DFT results

Task: estimate the DD-PBE0 on HSE06 geometries result for substitutional Co in cubic diamond (C) (charge -2, spin 3/2, about Td symmetry, nucleus: C with 4 C at 1.52 to 1.54 Å, 5.06 Å from the atom with the most spin, mean of 12 alike).
Answer: isotropic ¹³C hyperfine coupling a 0.75 MHz, axial ¹³C hyperfine coupling b (A∥ = a + 2b) 0.24 MHz and net spin on the atom (in its Voronoi cell) 0.003 electrons